Computed values

Compound, Space group, Method, Theoretical band gap with spin-orbit coupling [eV]
NbPt5, Cmmm, DFT (r2SCAN), 0.00